Simulation summary

With HSE, we obtain for V_{B}–H_{i} in zinc-blende boron nitride (charge +1, spin 3/2, about C3v symmetry, nucleus: B with 4 N at 1.53 to 1.57 Å, 1.53 Å from the atom with the most spin, mean of 6 alike) (remark: a state with opposed spins is lower; not HSE06's ground state; in a test radical the isotropic part was over 25% off the all-electron value) a principal ¹¹B hyperfine coupling constant of smallest magnitude of -5.00 MHz, a ¹¹B principal hyperfine component A_2 (intermediate in magnitude) of -7.78 MHz, a largest-magnitude principal value of A(¹¹B) of -8.55 MHz and a core contribution to A_iso(¹¹B) of 0.64 MHz.